Computed values

According to hybrid DFT (HSE06), a Ta3NbV(010) slab (C2/m) (9.1 Å film) has a calculated band gap of 0.00 eV.
According to PBEsol+D3, AlSiCN (P3m1) has a calculated band gap of 3.30 eV.